Simulation summary

When the 96 O atoms in indium zinc oxide (amorphous, 2 In per 1 Zn) (defect-free, melt-quenched sample 7) is calculated with HSE06 on r2SCAN geometries (remark: such values missed their lab check; a learned potential made the glass), the overall mean magnitude of the ¹⁷O NMR quadrupolar coupling C_Q is 2.91 MHz, the ¹⁷O QCC C_Q (mean magnitude over the 20 oxygen atoms coordinated to 3 metal centers) is 4.32 MHz and the ¹⁷O QCC C_Q (mean magnitude over the 76 oxygen atoms coordinated to 4 metal centers) is 2.54 MHz.
We ran HSE06 on r2SCAN geometries on the 102 O atoms in amorphous Ga-Zn oxide (Ga:Zn = 5:1) (defect-free, quenched sample 3) (remark: such values missed their lab check; a learned potential made the glass) and found that its overall mean magnitude of the ¹⁷O NMR quadrupolar coupling C_Q is 5.05 MHz, its ¹⁷O QCC C_Q (mean magnitude over the 3 oxygen atoms coordinated to 2 metal centers) is 5.24 MHz, its ¹⁷O QCC C_Q (mean magnitude over the 84 oxygen atoms coordinated to 3 metal centers) is 5.37 MHz and its ¹⁷O QCC C_Q (mean magnitude over the 15 oxygen atoms coordinated to 4 metal centers) is 3.20 MHz.